Task: estimate the PET-OMAD-S (machine-learned potential) result for SnSiGe2 (Fmm2, #42) (under biaxial strain of +1% in the (001) plane).
Answer: average volume per atom 26.5 A^3/atom

Q: What does SCAN give for wurtzite GaSb?
A: The average volume per atom is 28.7 A^3/atom.